{"formula": "Mg₂SiO₄", "sg": "P-3m1", "xc": "r2SCAN meta-GGA", "mean electron mass [electron masses]": 0.42}